First-principles data

low-density amorphous InGaZnO4 (5.24 g/cm³), O atom (bonded to 1 In, 1 Ga and 1 Zn at 1.84 to 2.09 Å), quenched, defect-free, sample ID 7
functional: LAK on r2SCAN geometries
remark: such values missed their lab check; a learned potential made the glass
¹⁷O C_Q: 5.36 MHz